First-principles data

Bi31MoAs16S32 [Pm]
functional: r2SCAN+rVV10
ΔHf: -0.29 eV/atom

CuBe4O5 [P42/mmc], (100) surface plane
functional: r2SCAN+U
remark: may be polar
surface energy σ: 1.60 J/m²

Ti3W10C13 [R-3m], (01-18) surface plane
functional: r2SCAN
work function φ: 5.00 eV

ilmenite NaBiO3 [R-3], (0001) surface
functional: r2SCAN
surface energy σ: 0.33 J/m²

BaCu4Al [Cmmm]
functional: a learned potential, on a structure that the potential relaxed and DFT didn't
MLIP-relaxed volume (no DFT relaxation): 17.68 Å³ per atom
formation energy from a machine-learning potential on its own relaxed structure without DFT relaxation: -0.057 eV/atom
MLIP energy above competing phases (MLIP-relaxed structure, no DFT relaxation): 80 meV per atom

UZrC2 [R-3m]
functional: r2SCAN
ΔHf: -0.60 eV/atom

scandium(III) selenide (Sc2Se3) [Fddd]
functional: r2SCAN
volume per atom: 24.2 Å³ per atom

K3AuO2 [Ibam], (001) surface plane
functional: r2SCAN
surface energy σ: 0.36 J/m²

fluorite-type purple plague
functional: revTPSS
mass density: 7.70 g/cm^3
DOS at the Fermi level: 0.30 per eV per atom
lab value: density 7.5 g/cm³ (C1)

Rb2La2Ti3O10 [P21/c]
functional: r2SCAN
ΔHf: -3.31 eV/atom

KPb2BiSe4 [C2/m], V_Pb^0 defect, μ_Pb at the Pb-rich limit
functional: r2SCAN+rVV10
defect formation energy: 2.83 eV

LiAlGeTe4 [I-4], (100) surface, slab: large
functional: learned potential, on a structure that it relaxed and DFT didn't
hydrogen adsorption energy predicted by a machine-learning interatomic potential on a structure optimised by the potential rather than by DFT: 0.23 eV

CoNi2GeAs [Pnma]
functional: r2SCAN
net magnetization: 0.00 μB per atom

AlPoI [Pmn21]
functional: r2SCAN+rVV10
shear modulus μ: 9 GPa
elastic modulus: 22 GPa

AgHg2AlO4 [P-421c]
functional: HSE06
theoretical smallest direct gap: 2.95 eV
theoretical Eg^SOC: 2.94 eV

Ca5In2Te6 [R-3m]
functional: r2SCAN
average surface energy γ_avg of the Wulff particle: 0.19 J/m²
surface area fraction of the dominant form on the equilibrium crystal shape: 57 %
Wulff shape flatness: 3.2
Wulff shape elongation: 1
Wulff shape sphericity Ψ: 0.69
formation energy of a 5 nm nanoparticle: -1.448 eV/atom

C3H3N3S3 [P-1]
functional: the study of doping limits (r2SCAN+rVV10, against HSE06's band edges)
n-type Fermi-level pinning position below the conduction band edge: 0.51 eV
p-type doping limit relative to the valence band maximum: 0.37 eV

K3WO5 [P4/nmm]
functional: r2SCAN+U
site magnetic moment (max.): 0.92 Bohr magnetons
μ0M: 0.00 T
energy of the lowest non-ferromagnetic order relative to the ferromagnetic state: -3 meV per magnetic atom

Mg2TiO4 [P4122], (001) surface
functional: r2SCAN
surface energy σ: 1.21 J/m²

RhPdAuIn2 [Pmc21], (010) surface plane
functional: r2SCAN+rVV10
work function φ: 4.75 eV

Bi2O2(SO3) [P1]
functional: G0W0@r2SCAN
bandgap calculated with G0W0: 3.64 eV

Tc3Si [P42/n]
functional: r2SCAN
shear modulus μ: 104 GPa
elastic modulus: 278 GPa

Mn3Nb8O16 [Cm]
functional: r2SCAN
mass density: 5.90 g/cm^3
energy relative to competing phases: 43 meV per atom
cohesion energy: 6.43 eV/atom
DOS at the Fermi level: 0.09 per eV per atom

ScAsO3 [R-3]
functional: r2SCAN+rVV10
shear modulus μ: 28 GPa
elastic modulus: 70 GPa

Ba2HfSnO6 [Fm-3m]
functional: a calculation of effective masses (r2SCAN on HSE06's structure, without spin-orbit coupling)
m*_DOS,e: 0.39 m0
hole density-of-states effective mass: 6.73 m0
avg. mh*: 2.02 m0
minimum energy separation to the next conduction band for states near the CBM: 0.46 eV
smallest principal value of the conduction-band effective mass tensor: 0.39 m0
m*e along the heaviest axis: 0.39 m0

scandium dichloride (ScCl2) [P63/mmc], (0001) surface plane
functional: r2SCAN+D4
E_vac − E_VBM: 4.31 eV

AgBi2Te4 [C2/m]
functional: r2SCAN+rVV10
mass density: 7.78 g/cm^3
cohesion energy: 2.77 eV/atom
DOS at the Fermi level: 0.442 per eV per atom

Zr3Pb2C2 [R-3m]
functional: r2SCAN
net magnetization: 0.00 μB per atom

LaVC2 [Pnma], (102) surface plane
functional: r2SCAN
work function φ: 2.13 eV

GdVO4 [I41/amd]
functional: r2SCAN
net magnetization: 0.00 μB per atom

GaPO4 [Pna21]
functional: HSE06
net magnetization: 0.00 μB per atom

La3Ge5 [P-62m]
functional: r2SCAN
ΔHf: -0.83 eV/atom